Computed values

- zinc-blende Si0.5Ge0.5: DFT (r2SCAN) cell volume per atom 21.5 Å^3/atom
- ordered In0.5Ga0.5S0.5Se0.5 (#187), Pb replacing Ga (PbGa), 12.5% Pb doping: DFT (r2SCAN) (remark: doubtful: the moment doesn't fit the electron count, so bands are partly filled on this k-mesh) total spin moment per cell 0.564 Bohr magnetons, maximum local spin moment 0.083 Bohr magnetons
- L10 MnGa (P4/mmm), (110) surface, 9.4 Å film: DFT (PBEsol) work function Φ 4.60 eV
- Cr1 Nb1 P1 (#62), Ni replacing Cr (NiCr), 1-in-8 replacement: MACE-MPA-0 (machine-learned potential) energy of substitution -0.29 eV